Simulation summary

r2SCAN predicts that Ga4NiRuY2 (Amm2) has a mean ε2 over 800–2500 nm (interband only, no Drude term) of 35.
r2SCAN predicts that PtRh2Sn3Y3 (P-62m) has a mean ε2 over 800–2500 nm (interband only, no Drude term) of 17.